Simulation summary

tetragonal SnRhIrTi in I-4m2 | LDA+SOC (remark: doubtful: the average over energy may be far from the value at the Fermi level itself, and can even change the other way) | D(E) averaged from about 0.2 eV below to about 0.2 eV above EF 0.525 states/eV per atom
orthorhombic Pt3IrMo4 in Amm2 | HSE03+SOC | D(E) averaged from about 0.2 eV below to about 0.2 eV above EF 0.461 states/eV per atom
tetragonal Mo7V in P4/mmm | HISS+SOC | D(E) averaged from about 0.2 eV below to about 0.2 eV above EF 0.478 states/eV per atom
TiCoIrAl in Pmmm | PBEsol | D(E) averaged from about 0.2 eV below to about 0.2 eV above EF 0.563 states/eV per atom | average Fermi velocity 2.958 10⁵ m/s | spin polarization near the Fermi level 34.28 % | Voigt–Reuss–Hill shear modulus 89.76 GPa | isotropic Young's modulus in the Voigt–Reuss–Hill (VRH) scheme 236.2 GPa | maximum site-projected spin moment 0.857 Bohr magnetons
cubic Ni4CdSc in F-43m | r2SCAN | D(E) averaged from about 0.2 eV below to about 0.2 eV above EF 0.633 states/eV per atom
tetragonal AlNi2W in P4/mmm | r²SCAN-L | D(E) averaged from about 0.2 eV below to about 0.2 eV above EF 0.893 states/eV per atom | average Fermi velocity 3.504 10⁵ m/s
monoclinic GaInPSb in P21/m | PBEsol | D(E) averaged from about 0.2 eV below to about 0.2 eV above EF 0.343 states/eV per atom
CoNi2 in I4/mmm, +0.5% biaxial strain in the (001) plane | optB88-vdW | D(E) averaged from about 0.2 eV below to about 0.2 eV above EF 1.062 states/eV per atom | average Fermi velocity 3.201 10⁵ m/s | spin polarization near the Fermi level -70.71 % | maximum site-projected spin moment 1.690 Bohr magnetons | strain energy 0.468 meV per atom | half-trace of the in-plane stress tensor (compression negative) 1.390 GPa
trigonal Pd3TeSe5 in P3m1 | LDA | D(E) averaged from about 0.2 eV below to about 0.2 eV above EF 0.461 states/eV per atom
hexagonal Ti2Se in P63/mmc | PBEsol | D(E) averaged from about 0.2 eV below to about 0.2 eV above EF 0.599 states/eV per atom | orientationally averaged unscreened plasma frequency 1.670 eV | bare in-plane plasma frequency ωp,ab 1.917 eV | free-carrier plasma energy in the c direction 1.007 eV | direction-averaged resistivity scaling figure of merit (ρ0λ) 32.35 10⁻¹⁶ Ω m² | ρλ figure of merit for basal-plane transport 25.33 10⁻¹⁶ Ω m²
trigonal CuNiIr in P3m1 | WC | D(E) averaged from about 0.2 eV below to about 0.2 eV above EF 1.239 states/eV per atom | average Fermi velocity 2.697 10⁵ m/s | spin polarization near the Fermi level -13.14 % | maximum site-projected spin moment 0.436 Bohr magnetons
orthorhombic Al4IrPdLa2 in Amm2 | r2SCAN | D(E) averaged from about 0.2 eV below to about 0.2 eV above EF 0.691 states/eV per atom
Ta3Cu in P4/mmm | PBEsol | D(E) averaged from about 0.2 eV below to about 0.2 eV above EF 0.944 states/eV per atom | average Fermi velocity 3.527 10⁵ m/s
Mn2IrB2 in Cmmm | MGGAC | D(E) averaged from about 0.2 eV below to about 0.2 eV above EF 0.355 states/eV per atom | spin polarization near the Fermi level 40.96 % | maximum site-projected spin moment 3.296 Bohr magnetons
cubic CoPtSi in F-43m, with the lattice vectors of PtPdSi | PBEsol | D(E) averaged from about 0.2 eV below to about 0.2 eV above EF 0.660 states/eV per atom | average Fermi velocity 4.598 10⁵ m/s | maximum site-projected spin moment 0.000 Bohr magnetons | orientationally averaged unscreened plasma frequency 5.353 eV | direction-averaged resistivity scaling figure of merit (ρ0λ) 9.431 10⁻¹⁶ Ω m²
tetragonal CdRhHf4 in P4/mmm | SG4 | D(E) averaged from about 0.2 eV below to about 0.2 eV above EF 0.673 states/eV per atom
LuGeS in P4/nmm | HSE06 | D(E) averaged from about 0.2 eV below to about 0.2 eV above EF 0.235 states/eV per atom
rhombohedral Pd2PtSi4 in R-3m, external pressure of 3 GPa | PBEsol | D(E) averaged from about 0.2 eV below to about 0.2 eV above EF 0.337 states/eV per atom
CsCl-type CuPd | PBEsol | D(E) averaged from about 0.2 eV below to about 0.2 eV above EF 0.994 states/eV per atom | average Fermi velocity 3.098 10⁵ m/s
SrRuO3 in I4/mcm, -1% uniaxial strain along [001] | AM05 | D(E) averaged from about 0.2 eV below to about 0.2 eV above EF 0.572 states/eV per atom | spin polarization near the Fermi level -14.39 % | maximum site-projected spin moment 1.057 Bohr magnetons [experiment: unstrained SrRuO3 (perovskite, Pnma): ordered moment 1.4 μB (for Ru, neutron diffraction)]
orthorhombic Au3Mg5 in Cmmm | rev-vdW-DF2 | D(E) averaged from about 0.2 eV below to about 0.2 eV above EF 0.283 states/eV per atom
tetragonal Ni2ReTi3 in P4/mmm, +3% [100] uniaxial strain | r²SCAN+rVV10 | D(E) averaged from about 0.2 eV below to about 0.2 eV above EF 1.025 states/eV per atom | strain energy 6.874 meV per atom | uniaxial normal stress (compression negative) 5.557 GPa
tetragonal TlFe6Ge in P4/mmm | AM05 | D(E) averaged from about 0.2 eV below to about 0.2 eV above EF 0.676 states/eV per atom | spin polarization near the Fermi level -42.28 % | maximum site-projected spin moment 2.446 Bohr magnetons
tetragonal Cu2RhMo in P4/mmm, with the lattice vectors of TiRhCu2 | LDA | D(E) averaged from about 0.2 eV below to about 0.2 eV above EF 1.207 states/eV per atom | average Fermi velocity 2.945 10⁵ m/s
orthorhombic copper germanide | MS1 | D(E) averaged from about 0.2 eV below to about 0.2 eV above EF 0.270 states/eV per atom
tetragonal CuAg2 in I4/mmm | PBEsol | D(E) averaged from about 0.2 eV below to about 0.2 eV above EF 0.278 states/eV per atom | average Fermi velocity 10.58 10⁵ m/s | orientationally averaged unscreened plasma frequency 8.651 eV | bare in-plane plasma frequency ωp,ab 8.603 eV | free-carrier plasma energy in the c direction 8.746 eV | direction-averaged resistivity scaling figure of merit (ρ0λ) 8.276 10⁻¹⁶ Ω m²
orthorhombic PbSi2Ge3 in Imm2 | LDA | D(E) averaged from about 0.2 eV below to about 0.2 eV above EF 0.072 states/eV per atom
TaWS4 in P-6m2 | HSE06+D3(BJ) | D(E) averaged from about 0.2 eV below to about 0.2 eV above EF 0.301 states/eV per atom | Voigt–Reuss–Hill shear modulus 52.11 GPa | isotropic Young's modulus in the Voigt–Reuss–Hill (VRH) scheme 127.2 GPa | polycrystalline Poisson's ratio ν (Hill average) 0.221
rhombohedral Hf3S2SeTe3 in R3 | LDA | D(E) averaged from about 0.2 eV below to about 0.2 eV above EF 0.192 states/eV per atom
cubic AlRu7 in Fm-3m | PBEsol+SOC (remark: doubtful) | D(E) averaged from about 0.2 eV below to about 0.2 eV above EF 1.154 states/eV per atom
orthorhombic GaSrBaGe in Amm2 | PBEsol | D(E) averaged from about 0.2 eV below to about 0.2 eV above EF 0.584 states/eV per atom | average Fermi velocity 2.582 10⁵ m/s | Voigt–Reuss–Hill shear modulus 20.09 GPa | isotropic Young's modulus in the Voigt–Reuss–Hill (VRH) scheme 49.54 GPa | orientationally averaged unscreened plasma frequency 1.939 eV | direction-averaged resistivity scaling figure of merit (ρ0λ) 40.66 10⁻¹⁶ Ω m²
rhombohedral Au4SrP2 in R-3m | PBEsol | D(E) averaged from about 0.2 eV below to about 0.2 eV above EF 0.229 states/eV per atom | Voigt–Reuss–Hill shear modulus 16.52 GPa | isotropic Young's modulus in the Voigt–Reuss–Hill (VRH) scheme 46.68 GPa | C11 139.9 GPa | C12 109.3 GPa | C13 57.20 GPa